r2SCAN, for the best-conducting or the mean polarisation gives Cd2B9N9 [P2/m, No. 10] (wavelength: 633, thickness: 10) a lowest plasmon excitation energy (polarization-averaged or polarized along the best-conducting direction) of 2.66 eV.

r2SCAN, for the best-conducting or the mean polarisation gives TaVMn2 [Fm-3m] (remark: above a zero of ε1 at 0.69 eV that is too damped to count) a lowest plasmon excitation energy (polarization-averaged or polarized along the best-conducting direction) of 11.06 eV.

r2SCAN, for the best-conducting or the mean polarisation predicts that Li3Sc2Al15 [R-3m, No. 166] has a lowest plasmon excitation energy (polarization-averaged or polarized along the best-conducting direction) of 15.22 eV.

r2SCAN, for the best-conducting or the mean polarisation predicts that CuAl4 [I4/mmm, No. 139] has a lowest plasmon excitation energy (polarization-averaged or polarized along the best-conducting direction) of 16.34 eV.

r2SCAN, for the best-conducting or the mean polarisation gives CaLaO2 [I4_1/amd, No. 141] a lowest plasmon excitation energy (polarization-averaged or polarized along the best-conducting direction) of 2.38 eV.

r2SCAN, for the best-conducting or the mean polarisation gives Ba5CaP3 [P31m, No. 157] a lowest plasmon excitation energy (polarization-averaged or polarized along the best-conducting direction) of 0.98 eV.

r2SCAN, for the best-conducting or the mean polarisation predicts that CaLaMg2Au3Te2 [P4/nmm, No. 129] (remark: above a zero of ε1 at 2.71 eV that is too damped to count) has a lowest plasmon excitation energy (polarization-averaged or polarized along the best-conducting direction) of 11.41 eV.

r2SCAN, for the best-conducting or the mean polarisation predicts that Hf3TaV3C3Cl8 [P3m1] (wavelength: 555, thickness: 200) (remark: above a zero of ε1 at 1.52 eV that is too damped to count) has a lowest plasmon excitation energy (polarization-averaged or polarized along the best-conducting direction) of 21.68 eV.